When a tetragonal Ti2Fe(110) slab (space group I4/mmm) (10.4 Å thick layer) is calculated with r2SCAN meta-GGA, the work function is 4.18 eV.
When a cubic MoAl(001) slab (space group Fd-3m) (9.3 Å thick layer) is calculated with r2SCAN+SOC, the work function is 3.98 eV.
When a hexagonal Hf2Fe3Sn(10-10) slab (space group P63/mmc) (4.4 Å thick layer) is calculated with HSE06 hybrid DFT (remark: doubtful), the work function is 3.81 eV.
When a monoclinic Ta3GeSi5(001) slab (space group C2) (6.6 Å thick layer) is calculated with DFT (PBEsol), the work function is 4.29 eV.
We ran HSE06 hybrid DFT on a (110) thin film of Co4Cu (approximately 12 Å thick, {210} in cubic notation, with nickel replacing the outermost cobalt) and found that its work function is 3.76 eV.
We ran DFT (PBEsol) on a (110) thin film of Hf3RhCu2 (approximately 9 Å thick, {110} in cubic notation, with silver replacing the outermost copper) and found that its work function is 4.28 eV.
We ran DFT (PBEsol) on a monoclinic Ti3Al7(110) slab (space group C2/m) (3.7 Å thick layer) and found that its work function is 4.23 eV.
We ran r2SCAN meta-GGA on a hexagonal Co5Ni(10-10) slab (space group P-62m) (11.1 Å thick layer) and found that its work function is 4.39 eV.